Computed values

Within r2SCAN+rVV10//rev-vdW-DF2, the reaction HCOOH* → COOH* + H* on Ru(10-15) precovered with 1.8 (EtCp) per nm² (1.69 nm² cell) (remark: the same calculation in rev-vdW-DF2 missed its lab check on clean surfaces' barriers; any barrier to entering the layer is left out; the saddle is mainly another motion than the bond's breaking) is found to have an apparent activation barrier, referenced to the gas-phase reactant of -1.39 eV.